a learned potential, on a structure that the potential relaxed and DFT didn't run on BaMnO₂ (I4̄2d, No. 122) finished: V_MLIP (MLIP-relaxed geometry, not DFT-relaxed) = 16.53 Å³/atom, energy of formation ΔE_f from a machine-learned interatomic potential at the geometry optimized with that potential rather than DFT = -2.399 eV atom⁻¹, MLIP energy above competing phases (MLIP-relaxed structure, no DFT relaxation) = 99 meV atom⁻¹